First-principles data

PBEsol on rescaled r2SCAN geometries run on tetragonal Al₃Hf (No. 139), self-supporting film (orientation (112), thickness 0.47 nm), D0₂₂ (tI8) phase, 2-atomic-layer film, temperature 300 K, current flowing along [111̄] (remark: not checked against measurements) finished: conductance per unit width in the ballistic limit = 2.13 G₀/nm, ballistic electrical conductance divided by cross-section area = 0.352 ×10¹⁵ S/m², ratio of ballistic conductance per cross-sectional area to that of the bulk = 0.727, fraction of bulk conductivity at the same constant scattering time = 0.646
PBEsol on rescaled r2SCAN geometries run on tetragonal CuAl₂ (No. 140), self-supporting film (orientation (100), thickness 1.1 nm), atomic layers: 11, termination: Al on both faces, as-cut spacing to next Al layer: 1.09 Å, adsorbate: ordered Cl on top face, coverage: 3.5 atoms/nm², temperature: 300 K, transport direction: [010] (remark: not checked against measurements; partly reconstructed from the ideal cut) finished: conductance per unit width in the ballistic limit = 10.2 G₀/nm, ballistic electrical conductance divided by cross-section area = 0.716 ×10¹⁵ S/m², ratio of ballistic conductance per cross-sectional area to that of the bulk = 0.750, fraction of bulk conductivity at the same constant scattering time = 0.586, fraction of the adsorbate-free film's ballistic conductance along the same lattice direction = 0.801
PBEsol on rescaled r2SCAN geometries run on orthorhombic TiSi₂ (No. 63), self-supporting film (orientation (010), thickness 1.58 nm), 11 atomic layers thick, terminated on each side by Si 1.99 Å above the next Ti plane before relaxation, current in the [100] direction at 300 K (remark: not checked against measurements) finished: ballistic conductance per unit width at E − EF = -0.2 eV = 13.0 G₀/nm, ballistic conductance per unit width at E − EF = -0.1 eV = 11.8 G₀/nm, ballistic conductance per unit width at E − EF = +0.1 eV = 9.84 G₀/nm, ballistic conductance per unit width at E − EF = +0.2 eV = 9.78 G₀/nm
r2SCAN run on PtAl (P213), free-standing 0.73 nm thick (100) film, 6 atomic layers, both faces Al/Pt-terminated and cut 0.92 Å above the next Al/Pt layer, with 4.2 Cl atoms/nm² adsorbed in an ordered layer on the top face, 300 K, current along the more conductive in-plane <100> axis (remark: not checked against measurements) finished: ballistic conductance per unit width at E − EF = -0.2 eV = 3.49 G₀/nm, ballistic conductance per unit width at E − EF = -0.1 eV = 3.55 G₀/nm, ballistic conductance per unit width at E − EF = +0.1 eV = 3.91 G₀/nm, ballistic conductance per unit width at E − EF = +0.2 eV = 4.30 G₀/nm
r2SCAN run on cubic ScAl (No. 221), self-supporting film (orientation (110), thickness 0.24 nm), 1 monolayer, 300 K, transport along [001] (remark: not checked against measurements; the relaxation wasn't fully converged; magnetic here, unlike the bulk, perhaps spuriously) finished: ballistic conductance per unit width at E − EF = -0.2 eV = 4.25 G₀/nm, ballistic conductance per unit width at E − EF = -0.1 eV = 4.23 G₀/nm, ballistic conductance per unit width at E − EF = +0.1 eV = 3.79 G₀/nm, ballistic conductance per unit width at E − EF = +0.2 eV = 3.61 G₀/nm
RPBE on rescaled r2SCAN geometries run on cubic Nb₃Al (No. 223), self-supporting film (orientation (100), thickness 0.46 nm), 3 atomic layers thick, Al/Nb-terminated on both sides, at 300 K, current parallel to the better-conducting in-plane <100> axis (remark: not checked against measurements; functionals differ widely on its moments) finished: ballistic conductance per unit width at E − EF = -0.2 eV = 2.87 G₀/nm, ballistic conductance per unit width at E − EF = -0.1 eV = 3.79 G₀/nm, ballistic conductance per unit width at E − EF = +0.1 eV = 4.36 G₀/nm, ballistic conductance per unit width at E − EF = +0.2 eV = 3.96 G₀/nm
PBEsol on rescaled r2SCAN geometries run on cubic OsSi (No. 221), self-supporting film (orientation (100), thickness 3.09 nm), 21 atomic layers, Si-terminated on both sides, T = 300 K, transport along [011] (remark: not checked against measurements; functionals differ widely on its moments) finished: conductance per unit width in the ballistic limit = 19.8 G₀/nm, ballistic electrical conductance divided by cross-section area = 0.497 ×10¹⁵ S/m², ratio of ballistic conductance per cross-sectional area to that of the bulk = 1.06, fraction of bulk conductivity at the same constant scattering time = 0.721